First-principles data

## ordered In$_{0.4}$Ga$_{0.6}$P$_{0.8}$Sb$_{0.2}$ in R3m, #160, biaxial ε$_∥$ = +1.6%, (0001) plane
SOGGA results
softest optical mode frequency at q = 0 (negative if unstable): 36.27 cm-1